compound	space group	case	method	remark	binding energy E_b of the defect pair (negative for attraction) [eV]
In4S5Br	-	2D sheet, middle pair	r2SCAN meta-GGA	doubtful: the reference from which the result counts may be unsound	-0.105
Hf2Sn2Ge4SO15	No. 8	middle pair	GGA-PBEsol	-	-0.290
ZrNb5Mo10	No. 141	far pair	HSE06 hybrid DFT	doubtful: it includes the strain energy of another functional's geometry	0.111
TaPd11Sn4	No. 40	far pair	HSE06 hybrid DFT	doubtful: it includes the strain energy of another functional's geometry	-0.422
Cs3Ca3SeI8	No. 1	close pair	GGA-PBEsol	doubtful: the reference from which the result counts may be unsound	-1.643
Zr6V5BiC2	No. 160	middle pair	PET-OMAD-S (machine-learned potential)	doubtful: the cells may differ in a second way, such as a distortion that only some of them made, so their differences needn't come from the stated change	-0.094
Ta2W4PS9Se2	No. 1	close pair	r2SCAN meta-GGA	doubtful: it includes the strain energy of another functional's geometry	-0.977
Sb12P2Se14Te7	P1	middle pair	MACE-MPA-0 (machine-learned potential)	doubtful: it includes the strain energy of another functional's geometry	-0.055
In7GeN6As2	Pmm2	far pair	HSE03	doubtful: it includes the strain energy of another functional's geometry	0.303
Sc6WSi7	No. 2	close pair	SevenNet-l3i5 (machine-learned potential)	-	-0.251
Fe2Co19Pd9	No. 150	far pair	BEEF-vdW	doubtful: it includes the strain energy of another functional's geometry	0.029
Y3MnAlPS6	No. 1	close pair	HSE12	not the ground state; doubtful: it includes the strain energy of another functional's geometry	0.721
Pt9Ge5As	No. 11	middle pair	r2SCAN meta-GGA	doubtful	0.047
Mg7AuC12	No. 8	far pair	HSE06 hybrid DFT	doubtful: it includes the strain energy of another functional's geometry	-1.014
RuSi7Ge8	No. 8	close pair	rMS-RPBEl	doubtful: it includes the strain energy of another functional's geometry	0.201
Ca5H5BrCl9	No. 1	middle pair	DFT-LDA	doubtful: it includes the strain energy of another functional's geometry	0.000